Calculated properties

* BiIn3Te4 [I4/mmm]: PET-OMat-S (machine-learned potential) minimum optical phonon frequency ω_min at the Γ point (imaginary modes negative) 11.07 cm-1